First-principles data

SnPt2S3Se3 in P3m1 (-0.8% biaxial strain in the (0001) plane) was studied in rVV10 (remark: doubtful: the gap is so narrow that the bands may be inverted), where its harmonic mean of the directional hole effective masses equals 0.743 m_0.
Within rev-vdW-DF2, monoclinic SrBi2O4 in C2/m (-3% (100) biaxial strain) (remark: doubtful) is found to have a harmonic mean of the directional hole effective masses of 1.441 m_0.